Calculated properties

We ran r2SCAN-D4//ωB97X-D3(BJ) on the gas-phase reaction Ru(C2H5)Cp(CO)2 + SiCl(OSiH3)3 → RuCpCl(CO)2 + Si(OSiH3)3(CH2CH3) (second reactant: a molecular model of a chloride; surface modeled: silica) (remark: not checked against measurements) and found that its enthalpy of the singlet transition state for step 1 of 2 relative to the separated reactants at 298 K is 165.2 kJ/mol.

We ran ωB97M-V//ωB97X-D3(BJ) on the gas-phase reaction MoO2Br2 + SiH3OSiOSiH3 → MoO2(SiBr(OSiH3)2)Br (second reactant: a molecular model of a twofold Si, which is a silylene; surface modeled: silica) (remark: not checked against measurements) and found that its enthalpy of the singlet transition state for step 2 of 2 relative to the separated reactants at 298 K is -113.6 kJ/mol.

When gas-phase N2H4 activation by MoCl4 through oxidative addition to yield Mo(NH2)2Cl4 is calculated with PW6B95-D3(BJ)//ωB97X-D3(BJ) (remark: the same calculation in ωB97M-V missed its lab check on activation energies; DFT didn't confirm the whole path; spin-contaminated), the enthalpy of the singlet transition state for step 1 of 2 relative to the separated reactants at 298 K is -36.7 kJ/mol.

When the gas-phase ligand exchange Rh(MeCp)(chd) + AlH3 → RhH(chd) + AlH2(MeCp) (chd: 1,3-cyclohexadiene) is calculated with ωB97M-V//ωB97X-D3(BJ) (remark: not checked against measurements; one step's saddle wasn't found in DFT), the enthalpy of the singlet transition state for step 1 of 2 relative to the separated reactants at 298 K is 10.6 kJ/mol.

When the gas-phase reaction RuCp2 + Si(OH)3(Si(OH)3) → Ru(Si(OH)3)Cp + Si(OH)3(cyclo[CHCHCHCHCH]) (second reactant: a molecular model of an oxygen vacancy, which is an Si-Si bond; surface modeled: silica) is calculated with r2SCAN-D4//ωB97X-D3(BJ) (remark: not checked against measurements), the enthalpy of the singlet transition state for step 1 of 2 relative to the separated reactants at 298 K is 147.5 kJ/mol.

When the gas-phase oxidative addition of Si2H6 to Rh(acac) to form Rh(SiH3)2(acac) (acac: acetylacetonate) is calculated with PW6B95-D3(BJ)//ωB97X-D3(BJ) (remark: the same calculation in ωB97M-V missed its lab check on activation energies; a ground state's spin is unsure; one step's saddle wasn't found in DFT), the enthalpy of the singlet transition state for step 2 of 2 relative to the separated reactants at 298 K is -228.2 kJ/mol.

We ran ωB97M-V//ωB97X-D3(BJ) on the gas-phase ligand exchange Rh(C2H4)2Cp + AlH3 → RhH(C2H4)2 + AlH2Cp (remark: not checked against measurements) and found that its enthalpy of the singlet transition state for step 1 of 2 relative to the separated reactants at 298 K is 17.9 kJ/mol.

We ran CCSD(T)//ωB97X-D3(BJ) on the gas-phase ligand-exchange reaction WF6 + BCl3 → WClF5 + BCl2F (remark: not checked against measurements; its basis overbinds saddles with such heavy atoms, so the barrier is probably too low) and found that its enthalpy of the singlet transition state for step 1 of 2 relative to the separated reactants at 298 K is 77.9 kJ/mol.

When the gas-phase ligand exchange Co(acac)2 + AlH3 → CoH(acac) + AlH2(acac) (acac: acetylacetonate) is calculated with ωB97M-V//ωB97X-D3(BJ) (remark: not checked against measurements; one step's saddle wasn't found in DFT), the transition-state enthalpy at 298 K (relative to the separated reactants, quartet path, step 2 of 2) is -116.0 kJ/mol.

We ran r2SCAN-D4//ωB97X-D3(BJ) on the gas-phase ligand exchange MoOF4 + AlH3 → MoH(O)F3 + AlH2F (remark: not checked against measurements) and found that its enthalpy of the singlet transition state for step 2 of 2 relative to the separated reactants at 298 K is -109.7 kJ/mol.

When Rh(CH2CHCH2)(CO)2 + SiH4 → Rh(SiH3)(CO)2 + CH3CHCH2 (silylation, gas phase) is calculated with PBE0-D3(BJ)//ωB97X-D3(BJ) (remark: not checked against measurements), the enthalpy of the singlet transition state for step 2 of 2 relative to the separated reactants at 298 K is 39.6 kJ/mol.

When the gas-phase ligand exchange Ti(N(CH3)2)3Cp + BH3 → TiH(N(CH3)2)2Cp + BH2N(CH3)2 is calculated with r2SCAN-D4//ωB97X-D3(BJ) (remark: not checked against measurements), the enthalpy of the singlet transition state for step 2 of 2 relative to the separated reactants at 298 K is -102.7 kJ/mol.

When NbF5 + Si2H6 → Nb(SiH3)F4 + SiH3F (silylation, gas phase) is calculated with PW6B95-D3(BJ)//ωB97X-D3(BJ) (remark: not checked against measurements; part of the path wasn't followed, so the barrier may be higher), the relative enthalpy ΔH of the singlet TS at 298 K (separated reactants as zero) is 78.7 kJ/mol.

We ran CCSD(T)//ωB97X-D3(BJ) on the gas-phase ligand-exchange reaction WF6 + AlH3 → WHF5 + AlH2F (remark: not checked against measurements; its basis overbinds saddles with such heavy atoms, so the barrier is probably too low) and found that its enthalpy of the singlet transition state for step 2 of 2 relative to the separated reactants at 298 K is -60.7 kJ/mol.

When the gas-phase ligand exchange TiCpCl3 + Al(CH3)3 → Ti(CH3)CpCl2 + Al(CH3)2Cl is calculated with r2SCAN-D4//ωB97X-D3(BJ) (remark: not checked against measurements), the enthalpy of the singlet transition state for step 1 of 2 relative to the separated reactants at 298 K is -4.9 kJ/mol.

We ran r2SCAN-D4//ωB97X-D3(BJ) on the gas-phase silylation RuCp2 + SiH4 → Ru(SiH3)Cp + CpH (remark: not checked against measurements) and found that its enthalpy of the singlet transition state for step 1 of 2 relative to the separated reactants at 298 K is 140.5 kJ/mol.

We ran PW6B95-D3(BJ)//ωB97X-D3(BJ) on vapor-phase SiH2 insertion into a bond of SiH4 producing Si2H6 (remark: the same calculation in ωB97M-V missed its lab check on activation energies; part of the path wasn't followed, so the barrier may be higher) and found that its relative enthalpy ΔH of the singlet TS at 298 K (separated reactants as zero) is -44.8 kJ/mol.

We ran PW6B95-D3(BJ)//ωB97X-D3(BJ) on the gas-phase ligand exchange Ir(acac)(CO)2 + Zn(C2H5)2 → Ir(C2H5)(CO)2 + Zn(C2H5)(acac) (acac: acetylacetonate) (remark: not checked against measurements; DFT didn't confirm the whole path; part of the path wasn't followed, so the barrier may be higher) and found that its relative enthalpy ΔH of the singlet TS at 298 K (separated reactants as zero) is 23.3 kJ/mol.

We ran r2SCAN-D4//ωB97X-D3(BJ) on the gas-phase reaction HfCp2Cl2 + SiH(OSiH3)3 → HfHCp2Cl + SiCl(OSiH3)3 (second reactant: a molecular model of a hydride; surface modeled: silica) (remark: not checked against measurements; part of the path wasn't followed, so the barrier may be higher) and found that its relative enthalpy ΔH of the singlet TS at 298 K (separated reactants as zero) is 85.2 kJ/mol.

When the gas-phase reaction Hf(CH3O)3Cp + Si(NH2)4 → Hf(CH3O)2(NH2)Cp + Si(NH2)3(OCH3) (second reactant: a molecular model of an amino group; surface modeled: silicon nitride) is calculated with ωB97M-V//ωB97X-D3(BJ) (remark: not checked against measurements; another of the model's groups binds in the highest saddle, which may lie too low), the enthalpy of the singlet transition state for step 1 of 2 relative to the separated reactants at 298 K is -58.4 kJ/mol.

When gas-phase SiH2Cl2 activation by Ru(CH2CHCH2)2 through oxidative addition to yield RuH(CH2CHCH2)2(SiHCl2) is calculated with PW6B95-D3(BJ)//ωB97X-D3(BJ) (remark: the same calculation in ωB97M-V missed its lab check on activation energies), the enthalpy of the singlet transition state for step 2 of 2 relative to the separated reactants at 298 K is -144.4 kJ/mol.

We ran PBE0-D3(BJ)//ωB97X-D3(BJ) (ωB97X-V for some structures) on the gas-phase ligand exchange WF6 + AlI3 → WF5I + AlFI2 (remark: not checked against measurements; the saddle lies below the separated products; part of the path wasn't followed, so the barrier may be higher) and found that its relative enthalpy ΔH of the singlet TS at 298 K (separated reactants as zero) is 25.9 kJ/mol.

We ran r2SCAN-D4//ωB97X-D3(BJ) on the gas-phase ligand-exchange reaction IrF6 + BH3 → IrHF5 + BH2F (remark: not checked against measurements; DFT didn't confirm the whole path; strong spin-orbit coupling is left out) and found that its transition-state enthalpy at 298 K (relative to the separated reactants, quartet path, step 2 of 2) is -3.0 kJ/mol.

When the addition channel of the gas-phase MoO2I2 + HCHO reaction leading to Mo(HCOO)(OH)I2 is calculated with r2SCAN-D4//ωB97X-D3(BJ) (remark: not checked against measurements), the enthalpy of the singlet transition state for step 2 of 2 relative to the separated reactants at 298 K is 174.2 kJ/mol.